Calculated properties

- monoclinic hafnium dioxide, pair made of a Sc-on-Hf substitution and the O vacancy (ScHf–VO), charge +2, spin 1/2, on the O site with 3 Hf at a mean 2.08 Å, about C1 symmetry, nucleus: Hf with 7 O at 2.04 to 2.31 Å, 2.31 Å from the atom with the most spin: PBEsol on HSE06 geometries (remark: the isotropic part lacks core polarization) isotropic component of the ¹⁷⁷Hf hyperfine tensor -12.1 MHz, axial part (A∥ − A_iso)/2 of the ¹⁷⁷Hf hyperfine tensor -0.42 MHz
- ordered Hf0.5Zr0.5O2 (Pc), La-on-Zr substitution (LaZr), polar orthorhombic phase, Hf and Zr in alternate (001) planes, charge +1, spin 1, about C1 symmetry, nucleus: Hf with 7 O at 2.02 to 2.27 Å, 8.31 Å from the atom with the most spin: DD-PBE0 on HSE06 geometries (remark: a lower, rearranged state exists; the defect's images may have set the spin's place; the isotropic part lacks core polarization) isotropic component of the ¹⁷⁷Hf hyperfine tensor 7.68 MHz, axial part (A∥ − A_iso)/2 of the ¹⁷⁷Hf hyperfine tensor 2.54 MHz